PBEsol predicts that titanium-site vanadium in intermetallic Sc4TiIr5 in #123 (1 in 4) has a lattice constant a of 3.075 Å, a lattice constant c of 16.80 Å, a mean distance from the doped site to its 8 nearest neighbours of 2.645 Å and a change in volume per atom of -0.305 %.

PBEsol predicts that the (10-10) facet of intermetallic Fe7Co2 in #164 (6.9 Å film) has a largest spin moment on one atom of 2.815 μB.

LDA gives a Te_Sn center in diamond cubic Sn (1 in 32) (remark: doubtful) a density of states within about 0.4 eV of the Fermi level of 0.225 states/eV per atom.

LDA predicts that a Mo_Nb center (site 3 of 4) in ordered Ta0.375Nb0.625P in #38 (1 in 10) has a computed gap between filled and empty levels of 0.000 eV.

rVV10 predicts that a 2D form of In2Te5(II) (2 layers) has a cleavage energy of 0.39 J/m2.

PBEsol predicts that a Sb_Mo center in CsMo3S3 (cesium molybdenum sulfide) in #176 (1 in 12) has a lattice constant a of 9.265 Å, a lattice constant c of 4.488 Å, a mean distance from the doped site to its 10 nearest neighbours of 2.822 Å and a change in volume per atom of 2.725 %.

r2SCAN predicts that a Pd_Ir center (site 2 of 3) in intermetallic Sc3Ir2Ni in #164 (1 in 12) has a density of states within about 0.4 eV of the Fermi level of 0.487 states/eV per atom.

HSE06 gives the (010) facet of FeBi2HfO6 (iron bismuth hafnium oxide) in #14 (12.0 Å film) an ionization potential of 5.41 eV.